Computed values

r2SCAN+D3(BJ) run on ZrBr4 (zirconium tetrabromide) (P2/c) finished: unit-cell parameter a = 6.702 Å, lattice constant b = 7.803 Å, cell parameter along the c axis = 6.565 Å, mass per unit volume = 4.198 g/cm^3, average nearest-neighbor distance = 2.550 Å, β (conventional cell) = 108.8 deg [measured: ZrBr4 (cubic, Pa-3): density 3.98 g/cm³ (298 K)]
DFT-PBE run on Zr2CN (R-3m), neutral C monovacancy, 28-atom cell finished: density of states within about 0.4 eV of the Fermi energy = 0.268 states/eV per atom
DFT-PBEsol run on Ge2SnN4 (Pm) finished: electron effective mass = 0.19 m0
WC run on SnSi5C6 (P3m1) finished: calculated largest energy gap near the Fermi level = 0.686 eV, calculated gap between the highest occupied and lowest unoccupied levels = 0.686 eV
DFT-PBE run on Au2P3 (C2/m), substitutional Ag on the Au site (2-fold site), 1 in 12 finished: energy of substitution = 0.25 eV
PBE+D3(BJ) run on AlN (F-43m), (110) surface, 9.3 Å film finished: IP = 5.66 eV [measured: AlN (P63mc): ionisation energy 9.5 eV (air-exposed epitaxial film, unchanged after sputter and anneal, synchrotron ARUPS)]
DFT (r2SCAN) run on marcasite FeS2 (Pnnm), Sb substituting for S, 1 in 16 finished: total magnetization of the cell = 1 μB, largest local magnetic moment (spin contribution) = 0.353 μB
SevenNet-0 (machine-learned potential) run on SrGeTeS6 (11-20) surface (P312), 6.3 Å film (remark: doubtful: the cells may differ in a second way, such as a distortion that only some of them made, so their differences needn't come from the stated change) finished: surface energy σ = -0.19 J/m2